Within r2SCAN+rVV10, 1T-NiTe2 (space group P-3m1) is found to have a net spin moment of 0.00 Bohr magnetons per atom.

Within DFT-r2SCAN, PtIr₂Ni₂ (space group I4/mmm) is found to have an energy of the lowest non-ferromagnetic order relative to the ferromagnetic state of -13 meV per magnetic atom.

Within DFT-r2SCAN, NbYB₄(010) (space group Pmmm) is found to have a work function Φ of 2.36 eV.

BPH₂ (space group P3m1) was studied in r2SCAN+rVV10, where its shear modulus μ equals 33 GPa and its tensile modulus equals 79 GPa.

Within DFT-r2SCAN, WC-type ZrS (space group P-6m2) is found to have a volume-normalized absorption cross-section of a small spherical particle in water, averaged over λ = 400–700 nm of 13.2 μm² per μm³.

The (10-12) surface of Sc2SbTe (space group P63/mmc) was studied in r2SCAN+rVV10, where its surface formation energy equals 1.01 J/m2.

CuTh₂LaAs₄ (space group I4̄2d) was studied in DFT-HSE06, where its calculated minimum direct energy gap equals 0.62 eV.

Within DFT-HSE06, Ti₃Sr₂O₈ (space group Cmm2) is found to have a calculated minimum direct energy gap of 3.57 eV and a calculated energy gap including spin-orbit interaction of 3.17 eV.

Within DFT-HSE06, Mn₂LaNaAs₂O (space group P4/nmm) is found to have a calculated bandgap of 1.65 eV.

BeZn3Al4Sb4Te4 (space group Pm) was studied in DFT-HSE06, where its calculated bandgap equals 2.10 eV.

Within r2SCAN+rVV10, WP₆F₁₈ (space group R3̄) is found to have a bulk modulus B0 of 16 GPa.

Zr3Mo3Sb4Te10 (space group R3m) was studied in r2SCAN+rVV10, where its calculated minimum direct energy gap equals 0.54 eV.